First-principles data

A missing zinc atom (VZn) in InGaZnO<sub>4</sub> (space group #10) (Ga and Zn ordered in rows, charge -1, spin 1/2, about Cs symmetry, nucleus: In with 6 O at 2.13 to 2.21 Å, 2.2 Å from the atom with the most spin) was studied in PBEsol on HSE06 geometries (remark: this charge is never the stable one), where its C<sub>Q</sub>(¹¹⁵In) equals 148 MHz and its site spin magnetisation (Voronoi-cell integration) equals -0.004 electrons.

The reaction C-H* + RuO4 → C-(RuO4·H)* at a full inhibitor layer of octylphosphonic acid (bound by OctPO3H2 + OH* → PC8H18O3* + H2O; 0.7 per nm²) on methylated amorphous SiO<sub>2</sub> with 2.8 Si-CH<sub>3</sub>/nm² and 1.4 OH/nm² (model of SiOCH) (1.45 nm² supercell) was studied in r2SCAN+rVV10 (remark: not checked against measurements; one patch of a glass that a learned potential made; the slab may have a lower form), where its ΔE<sub>r</sub> for forming the adsorbed products from the non-interacting reactants equals -0.99 eV.